First-principles data

r2SCAN predicts that orthorhombic NiPd₂Te₂ [No. 72] has an intrinsic resistivity at 300 K of 38 μΩ cm.

r2SCAN predicts that trigonal ZnHfN₂ [No. 156] has an ε_∞ (r2SCAN) of 7.47.

r²SCAN, from the optical spectrum gives monoclinic Hf₈ON₂ [No. 12] a plasma frequency of the Drude term of 2.52 eV.

HSE06 gives monoclinic Al₄TiO₈ [No. 12] (temperature: 300) a lattice thermal conductivity along the most conductive direction at 300 K from the Boltzmann transport equation with HSE06 of 30.69 W/m-K, a directionally averaged lattice thermal conductivity κ_L of the isotopically pure crystal at 300 K from the HSE06 phonon BTE of 19.13 W/m-K, a HSE06-BTE ratio of four-phonon to total scattering for heat-conducting modes at T = 300 K of 5.4 %, a thermal-conductivity-weighted median phonon mean free path at 300 K from HSE06 BTE calculations of 34.3 nm, an a-axis lattice thermal conductivity at 300 K (BTE, HSE06) of 11.16 W/m-K and a lattice thermal conductivity κ_b at 300 K from HSE06 BTE calculations of 30.69 W/m-K.

r2SCAN predicts that β-Mn-type Mo₃Al₂C has a formation energy from the elements of -0.2 eV/atom.

Experimentally, BaTiO3 (P4mm) has a band gap of 3.2 eV (tetragonal). HSE06 gives tetragonal BaTiO₃ [No. 99] a calculated band-gap energy of 3.4 eV.

r²SCAN+rVV10 predicts that orthorhombic Ce₃SbAs₂ [No. 71] has a mass per unit volume of 6.46 g cm⁻³, an energy above the convex hull of competing phases of 27 meV/atom, a cohesive energy of 5.23 eV/atom and a total density of states (TDOS) at E_F of 0.75 per eV per atom.

r²SCAN, with HSE06's ε∞ gives tetragonal Cu₂MnSiS₄ [No. 82] a maximum thickness-mode coupling k_t² for longitudinal bulk acoustic waves of 0.3 %, a maximum longitudinal piezoelectric voltage coefficient of 34.4 mV m/N, a (e31,f²/ε)_max of 0.7 GPa and a largest squared coupling factor of the thickness-shear mode of 1.2 %.